Computed values

transition-state theory with Eckart tunneling on ωB97M-V//ωB97X-D3(BJ) run on metathesis reaction WOCl4 + Ga(CH3)3 → WO(CH3)Cl3 + Ga(CH3)2Cl in the gas phase (remark: not checked against measurements; one step's saddle wasn't found in DFT; overstated, as the saddle lies below the reactants) finished: log10 of the fraction of collisions leading to reaction at 100 °C (high-pressure limit) = -5.9, log10 of the fraction of collisions leading to reaction at 200 °C (high-pressure limit) = -5.9, log10 of the fraction of collisions leading to reaction at 300 °C (high-pressure limit) = -5.9, log10 of the fraction of collisions leading to reaction at 400 °C (high-pressure limit) = -5.8
transition-state theory with Eckart tunneling on ωB97M-V//ωB97X-D3(BJ) run on homogeneous gas-phase CuI + SiCl3 reaction producing a free copper atom plus SiCl3I (remark: not checked against measurements; overstated, as the saddle lies below the reactants) finished: log10 of the fraction of collisions leading to reaction at 100 °C (high-pressure limit) = -1.1, log10 of the fraction of collisions leading to reaction at 200 °C (high-pressure limit) = -1.9, log10 of the fraction of collisions leading to reaction at 300 °C (high-pressure limit) = -2.4, log10 of the fraction of collisions leading to reaction at 400 °C (high-pressure limit) = -2.8
transition-state theory with Eckart tunneling on ωB97M-V//ωB97X-D3(BJ) run on gas-phase reaction of WBr5 with (CH3)2NNH2 to form W(CH3N(CH3)NH)Br4 by proton transfer and HBr elimination (remark: this method missed its lab check on rates; overstated, as the saddle lies below the reactants; strong spin-orbit coupling is left out) finished: log10 of the fraction of collisions leading to reaction at 100 °C (high-pressure limit) = -2.6, log10 of the fraction of collisions leading to reaction at 200 °C (high-pressure limit) = -3.5, log10 of the fraction of collisions leading to reaction at 300 °C (high-pressure limit) = -4.1, log10 of the fraction of collisions leading to reaction at 400 °C (high-pressure limit) = -4.4
transition-state theory with Eckart tunneling on ωB97M-V//ωB97X-D3(BJ) run on gas-phase reaction of ZrCl4 with CH3C(O)OH to form Zr(CH3C(O)O)Cl3 by proton transfer and HCl elimination (remark: this method missed its lab check on rates) finished: log10 of the fraction of collisions leading to reaction at 100 °C (high-pressure limit) = -5.0, log10 of the fraction of collisions leading to reaction at 200 °C (high-pressure limit) = -5.0, log10 of the fraction of collisions leading to reaction at 300 °C (high-pressure limit) = -5.0, log10 of the fraction of collisions leading to reaction at 400 °C (high-pressure limit) = -5.0